Simulation summary

BiScAs₂Se₄Te₂ (Cm, #8)
functional: r²SCAN+rVV10
remark: doubtful: it includes the strain energy of another functional's geometry
E_mix (ref. ScAs₃Se₄Te₂ and ScBi₃Se₄Te₂, both Cm): -0.202 meV atom⁻¹